Computed values

r2SCAN+D3(BJ) run on monoclinic zirconium molybdenum selenide ZrMoSe₄ in Cm, #8, nanosheet, 2 layers (remark: doubtful) finished: valence band maximum below the vacuum level = 5.98 eV
hybrid DFT (HSE06) run on hafnium tin platinum selenide HfSnPtSe₆, Pb_Sn in a sheet, 1 in 4 finished: valence band maximum below the vacuum level = 6.28 eV